rhombohedral CrF<sub>6</sub>Rb in R-3 was studied in r2SCAN+SOC, where its max. atomic spin moment m<sub>s</sub> equals 1.017 Bohr magnetons and its maximum absolute local orbital moment equals 0.004 Bohr magnetons.